First-principles data

HSE06+D3 run on Pd2Se3 [Cmcm, #63] finished: computed smallest direct gap = 1.037 eV
PBEsol+DMFT run on Cr2Pd2Ag3Au [Fmmm, #69] finished: largest paramagnetic-state d-shell local moment at long times = 4.524 Bohr magnetons, max. d-shell μ_inst = 4.581 Bohr magnetons
MACE-MPA-0 (machine-learned potential) run on ScAsTe [Pnma, #62] finished: K0 = 58 GPa
r²SCAN run on cobalt (Co), (0001)-cut slab, about 10 Å thick, with rhodium in place of the outermost cobalt finished: mean density of states in a window of roughly ±0.2 eV centred on EF = 0.923 states/eV per atom, electron spin polarization in an energy window around EF = -51.39 %, largest single-site spin moment (m_max) = 2.047 Bohr magnetons
HSE run on (100)-oriented NbW2 surface [Cmmm, #65], 9.5-Å-thick slab finished: mean density of states in a window of roughly ±0.2 eV centred on EF = 0.683 states/eV per atom
HSEsol run on ZrMo3S7Cl [P1, #1], far configuration finished: mean density of states in a window of roughly ±0.4 eV centred on EF = 0.211 states/eV per atom
r2SCAN+D3(BJ)-ATM run on HfTiGaC [P-3m1, #164], substitutional silicon impurity at the carbon site (Si_C) (next to 6 Ti), site fraction 1/8 finished: substitution energy = 2.84 eV
GGA-PBEsol run on InAl5As6 [Pm, #6] finished: volume = 23.7 A^3/atom
DD-r2SCANH run on Bi2Se3O10 [C2/c], Ge substituting for Se (4-fold site), 1 in 6 finished: computed maximum bandgap in the neighbourhood of the Fermi energy = 3.402 eV, computed gap between the highest occupied and lowest unoccupied levels = 2.065 eV, total magnetic moment per cell = 2 Bohr magnetons, largest single-site spin moment (m_max) = 0.358 Bohr magnetons
optB86b-vdW run on MnPdCo6 [P-6m2] finished: magnetic moment = 1.68 μB/atom
DFT-LDA run on CaMg2PAs [P3m1], neutral Ca vacancy, 45-atom cell, from the pure elements (remark: doubtful: it includes the strain energy of another functional's geometry) finished: E_form = 5.48 eV
HSE run on MgSc2Pd4Sn [R-3m, #166], neutral scandium on the palladium site (Sc_Pd) (next to 3 Mg, 6 Pd, 4 Sc and 1 Sn), simulation box of 32 atoms finished: mean density of states in a window of roughly ±0.4 eV centred on EF = 0.372 states/eV per atom
r²SCAN run on Sr2ZnO3 [C2/c, #15], substitutional gallium impurity at the zinc site (Ga_Zn), site fraction 1/4 finished: substitution energy = 0.86 eV
HSE run on La2PdAl6 [P-3m1], (10-10) surface, 15.7 Å film finished: electron work function = 3.07 eV
r²SCAN run on MnAu5Al [P4/mmm], neutral Mn-on-Al antisite, 28-atom cell finished: mean outward relaxation of the nearest neighbours around the defect = 0.046 angstrom, largest host-atom relaxation distance = 0.070 angstrom
r²SCAN run on AgAu2InSb2 [P-4m2, #115], neutral antimony vacancy defect (Vac_Sb) (site 2 of 2), 24-atom host supercell, chemical potentials taken from the elemental phases finished: E_form = 0.83 eV
GGA-PBEsol run on niobium diphosphide (NbP2) [C2/m, #12], (110) surface, 6.0-Å-thick slab finished: electron work function = 4.93 eV
MACE-MPA-0 (machine-learned potential) run on Ru2Rh2Co5Pt [C2/m, #12] finished: volume = 13.0 A^3/atom
r2SCAN+rVV10 run on ordered Ba0.5Ca0.5AgAs [P-3m1, #164], substitutional zinc impurity at the silver site (Zn_Ag), site fraction 1/8 (remark: doubtful: it includes the strain energy of another functional's geometry) finished: substitution energy = 0.46 eV
r²SCAN run on (001)-oriented Ta10Nb surface [C2/m, #12], 14.2-Å-thick slab finished: electron work function = 3.73 eV
r²SCAN run on ordered La7In0.5Al0.5 [P4/mmm, #123], neutral indium self-interstitial (In_i), simulation box of 32 atoms finished: largest host-atom relaxation distance = 2.917 angstrom
DFT-LDA run on HgZn2Te3 [P3m1], (11-20) surface, 4.4 Å film finished: electron affinity χ = 3.41 eV
GGA-PBEsol run on Ba4PtPdBr2 [P2/m, #10], neutral palladium on the bromine site (Pd_Br) (site 2 of 2), 32-atom host supercell, chemical potentials taken from the elemental phases finished: E_form = 3.30 eV
SCAN+rVV10 run on (001)-oriented SrCa3Rh surface [P-1, #2], 14.1-Å-thick slab (remark: doubtful: it includes the strain energy of another functional's geometry) finished: E_surf = 0.54 J/m^2